First-principles data

## low-density a-InGaZnO<sub>4</sub> (ρ = 5.53 g/cm³), Ga atom (bonded to 4 O; 2.79 Å from the defect) at interstitial H (charge -1; as H on metal; nearest metals Zn at 1.8 Å, In at 1.9 Å, Zn at 2.5 Å, Ga at 2.8 Å and In at 3.1 Å)
r²SCAN results
remark: such values missed their lab check; a learned potential made the glass; usually not the lowest form at this charge
C_Q (e²qQ/h) of ⁷¹Ga: -14.5 MHz
asymmetry η<sub>Q</sub> of the quadrupole coupling tensor: 0.27